ordered YSc0.5In0.5N2 (C2/m), uniaxial [001] strain of -1.2% by LDA => calculated VBM–CBM gap 0.9 eV
CoNiAl2 intermetallic (Pm) by PBE => heat of formation -0.6 eV atom⁻¹
SnGe3Se4 (Pm), +1.5% biaxial strain in the (001) plane, other dimensions held by HSE06@PBE (remark: doubtful: the step to a band edge, which was taken from another method's bands, may not hold here) => calculated direct gap Eg,dir 1.221 eV
Ga2B3N3P2 (Cm), under an applied pressure of 5 GPa by rVV10 => conduction-band effective mass 0.42 m_0